Calculated properties

amorphous SiO2 with 4.1 OH per nm², reaction O-H* + Al(iBu)3 → O-Al(iBu)2* + isobutane (Al(iBu)3 = triisobutylaluminium) at a full inhibitor layer of (dimethylamino)trimethylsilane (bound by SiMe3(NMe2) + H* → SiC3H9* + C2H7N; 2.8 per nm²), less one molecule per cell,, 1.45 nm² cell by r2SCAN+rVV10 (remark: one patch of a glass that a learned potential made; the slab has a lower form) → Bader charge on the reacting O atom in the transition state -1.56 e, Bader charge on the reacting H atom in the transition state 0.54 e, Bader charge on the reacting Al atom in the transition state 2.40 e, Bader charge on the reacting C atom in the transition state -0.65 e
(2×1)-O/W(110) with 1/2 ML of O at 3-fold sites, reaction Ru(EtCp)2 → C14H17Ru* + H* (by C-H scission, on the surface's metal atoms; Ru(EtCp)2 = bis(ethylcyclopentadienyl)ruthenium) at a full inhibitor layer of aniline (bound by aniline → C6H6N* + ½ H2; 3.5 per nm²), less one molecule per cell,, A = 1.70 nm², P = 10 Pa by transition-state theory on optB88-vdW//r2SCAN+rVV10 (remark: not checked against measurements; with estimated vibrations) → Arrhenius activation energy of the reaction from the adsorbed state at 250 °C 1.32 eV, log10(k/s⁻¹) from the adsorbed state at 250 °C 0.8, log10(k_rev/s⁻¹) at 250 °C 4.3, log10 of the reaction probability per impingement at T = 250 °C -5.2
OH-terminated amorphous HfO2 (6.7 OH nm⁻²), reaction [C5H7O2]* + HfCpCl3 → Cl* + [C5H7O2]Hf(C5H5)Cl2* (HfCpCl3 = trichloro(cyclopentadienyl)hafnium) at a full inhibitor layer of acetylacetone (enol) (bound by Hacac + OH* → C5H7O2* + H2O; 3.3 per nm²), 1.19 nm² surface unit cell by r2SCAN+rVV10 (remark: not checked against measurements; from a constrained structure, not a true saddle; one patch of a glass that a learned potential made; the true top may be higher) → apparent barrier (transition state vs. separated reactants) 0.87 eV
amorphous MoO3, OH coverage 4.1 nm⁻² (native MoOx model), reaction O-H* + HfCl4 → O-HfCl3* + HCl at a full inhibitor layer of bis(dimethylamino)dimethylsilane (bound by SiMe2(NMe2)2 + H* → SiC4H12N* + C2H7N; 2.0 per nm²), 1.46 nm² surface unit cell by r2SCAN+rVV10 (remark: not checked against measurements; from a constrained structure, not a true saddle; one patch of a glass that a learned potential made; the products lie above the transition state; the top may be a constrained point on the way into the layer) → apparent barrier (transition state vs. separated reactants) -0.73 eV, inhibitor-induced shift in transition-state energy (inhibited minus uninhibited surface, each at its best site) -0.05 eV
pristine Ru(10-10), MoOCl4 adsorbed, 0.92 nm² surface unit cell by r2SCAN+rVV10 (remark: a bond of the adsorbed molecule is much longer than in the gas; r2SCAN+rVV10's magnetism here may be an artefact) → closest Mo···Ru contact, Mo of the molecule to Ru of the surface 2.59 Å, closest Cl···Ru contact, Cl of the molecule to Ru of the surface 2.32 Å, closest O···Ru contact, O of the molecule to Ru of the surface 1.98 Å, maximum relative elongation of the molecule's Mo–O bonds on adsorption 21 %, sum of the Bader net atomic charges over the adsorbed molecule -1.37 e
bare Mo(110), reaction Ta(NtBu)(NMe2)3 → Ta(NtBu)(NMe2)2* + NMe2* (Ta(NtBu)(NMe2)3 = (tert-butylimido)tris(dimethylamido)tantalum) at a full inhibitor layer of butanethiol (bound by BuSH → C4H9S* + ½ H2; 5.9 per nm²), less one molecule per cell,, 1.54 nm² cell, gas at 10 Pa by transition-state theory on rev-vdW-DF2//r2SCAN+rVV10 (remark: not checked against measurements; from a constrained structure, not a true saddle; its electronic state is in doubt; the inhibitors move aside, over an unknown barrier; with estimated vibrations) → log10(k/s⁻¹) from the adsorbed state at 250 °C -49.3
amorphous Si3N4 with 4.3 NH2 and 4.3 NH per nm², reaction [C4H10O3Si]H* + MoCl5 → [C4H10O3Si]MoCl4* + HCl at a full inhibitor layer of butyltrihydroxysilane (bound by Si(nBu)(OH)3 + NH2* → SiC4H11O3* + NH3; 3.4 per nm²), 1.16 nm² cell, gas at 10 Pa by transition-state theory on r2SCAN+rVV10 (remark: not checked against measurements; from a constrained structure, not a true saddle; its edge-sharing tetrahedra may be unusually reactive; its electronic state is in doubt; one patch of a glass that a learned potential made; the slab has a lower form; with estimated vibrations) → Arrhenius activation energy of the reaction from the adsorbed state at 400 °C 0.77 eV, log10 of the prefactor of the reaction from the adsorbed state in s⁻¹ at 400 °C 10.7, log10(k/s⁻¹) from the adsorbed state at 400 °C 4.9
wurtzite CoO(0001) with 5.7 bridging OH per nm² (a model of cobalt's native oxide), reaction C2H5O* + H2O → EtOH + OH* at a full inhibitor layer of ethanol (bound by EtOH + OH* → C2H5O* + H2O; 5.7 per nm²), 1.40 nm² cell, gas at 10 Pa by transition-state theory on rev-vdW-DF2//r2SCAN+rVV10 (remark: r2SCAN+rVV10 missed its lab check on layers' densities and losses; includes a rearrangement of the surface; the loss may only thin the layer; the reference surface relaxed to a lower form; this method nearly closes the oxide's gap) → log10 of the net turnover frequency in s⁻¹ at 150 °C, neglecting competing reactions 1.7, log10 of the net turnover frequency in s⁻¹ at 250 °C, neglecting competing reactions 1.4, log10 of the net turnover frequency in s⁻¹ at 350 °C, neglecting competing reactions 1.3, log10 of the net turnover frequency in s⁻¹ at 450 °C, neglecting competing reactions 1.2
TiN (100), bare, reaction [C4H11O3Si]* + Mo(CO)6 → [C4H11O3Si]Mo(CO)5* + CO at a full inhibitor layer of butyltrihydroxysilane (bound by Si(nBu)(OH)3 → SiC4H11O3* + ½ H2; 5.6 per nm²), less one molecule per cell,, A = 1.78 nm², P = 10 Pa by transition-state theory on rev-vdW-DF2//r2SCAN+rVV10 (remark: not checked against measurements; a higher saddle may lie on the way; a structure isn't fully relaxed; from a constrained structure, not a true saddle; its electronic state is in doubt; the separated products may be too high; with estimated vibrations) → log10 of the net turnover frequency in s⁻¹ at 150 °C, neglecting competing reactions -34.0, log10 of the net turnover frequency in s⁻¹ at 250 °C, neglecting competing reactions -27.8, log10 of the net turnover frequency in s⁻¹ at 350 °C, neglecting competing reactions -23.7
bare Pt(111), reaction MoO2Cl2 → MoO2Cl* + Cl* at a full inhibitor layer of acetic acid (bound by AcOH → C2H3O2* + ½ H2; 7.2 per nm²), 1.67 nm² cell, gas at 10 Pa by transition-state theory on r2SCAN+rVV10 (remark: not checked against measurements; an inhibitor lifts off the surface, over an unknown barrier; from a constrained structure, not a true saddle; includes a rearrangement of the surface; the inhibitors move aside, over an unknown barrier; the top may be a constrained point on the way into the layer; with estimated vibrations) → Arrhenius activation energy of the reaction from the adsorbed state at 400 °C 0.99 eV, log10 of the prefactor of the reaction from the adsorbed state in s⁻¹ at 400 °C 12.6, log10(k/s⁻¹) from the adsorbed state at 400 °C 5.2, log10(k_rev/s⁻¹) at 400 °C 5.0, log10 of forward reaction events per site per second at 400 °C, disregarding the reverse reaction -3.6
bare cubic TaN(100), distorted, reaction aniline → C6H6N* + H* (by C-H scission, on the surface's metal atoms), 1.54 nm² surface unit cell by optB88-vdW//r2SCAN+rVV10 (remark: r2SCAN+rVV10 missed its lab check on barriers; a structure isn't fully relaxed; its electronic state is in doubt; the ideal slab's distortion is peculiar to this cell) → transition-state energy relative to the adsorbed state 1.26 eV, apparent barrier (transition state vs. separated reactants) -0.88 eV
Si0.5Ge0.5(100) with OH on each dimer's Si and H on its Ge, on alternate sides of the row, reaction O-H* + Ru(EtCp)2 → O-Ru(EtCp)* + EtCpH (Ru(EtCp)2 = bis(ethylcyclopentadienyl)ruthenium) at a full inhibitor layer of (dimethylamino)trimethylsilane (bound by SiMe3(NMe2) + H* → SiC3H9* + C2H7N; 3.3 per nm²), less one molecule per cell,, 1.22 nm² surface unit cell by rev-vdW-DF2//r2SCAN+rVV10 (remark: not checked against measurements; one random arrangement of the alloy) → apparent barrier (transition state vs. separated reactants) 1.41 eV, transition-state energy relative to the adsorbed state 2.26 eV, inhibitor-induced shift in transition-state energy (inhibited minus uninhibited surface, each at its best site) 0.37 eV, final-state energy with products adsorbed, relative to reactants at infinite separation 1.27 eV, reaction energy from the separated reactants to the separated products 1.89 eV